First-principles data

Within r2SCAN, Sc3Ga2N5 in I4/mmm (on the lattice of Sc3In2N5) is found to have a theoretical band gap of 0.62 eV.

Within GW (G0W0@PBE), ScInAlN3 in Imm2 is found to have a theoretical band gap of 3.11 eV.

Within r²SCAN+rVV10, NiAs-type NiBi in P63/mmc is found to have a theoretical band gap of 0.00 eV. Measurements on NiBi (P63/mmc) find a band gap of 0 eV (B8_1, a metal, no gap).

Mg2ZnCl6 in C2/m was studied in HSE06@PBE, where its theoretical band gap equals 6.10 eV.